With HSE06 on r2SCAN+rVV10 geometries, we obtain for a 5-layer stack of WSe2 in AbA BcB AbA CaC AcA stacking (sites lettered from the bottom, anions in capitals) (remark: not checked against measurements) a ΔV (electrostatic potential averaged over atomic sites, layer 2 − layer 1, counted from the bottom) of -35.8 mV, a ΔV (electrostatic potential averaged over atomic sites, layer 3 − layer 2, counted from the bottom) of 44.9 mV, a ΔV (electrostatic potential averaged over atomic sites, layer 4 − layer 3, counted from the bottom) of 45.0 mV and a ΔV (electrostatic potential averaged over atomic sites, layer 5 − layer 4, counted from the bottom) of -7.1 mV.
Calculations on a 5-layer stack of BN in Ab Bc Ca Ac Ba stacking (sites lettered from the bottom, anions in capitals) with r2SCAN+rVV10 (remark: not checked against measurements) yield a ΔV (electrostatic potential averaged over atomic sites, layer 2 − layer 1, counted from the bottom) of 143.0 mV, a Δne transferred upwards from layer 1 to layer 2 of -3.27 ×10¹² cm⁻², a ΔV (electrostatic potential averaged over atomic sites, layer 3 − layer 2, counted from the bottom) of 125.1 mV, a Δne transferred upwards from layer 2 to layer 3 of -3.24 ×10¹² cm⁻², a ΔV (electrostatic potential averaged over atomic sites, layer 4 − layer 3, counted from the bottom) of -1.8 mV and a Δne transferred upwards from layer 3 to layer 4 of 0.01 ×10¹² cm⁻².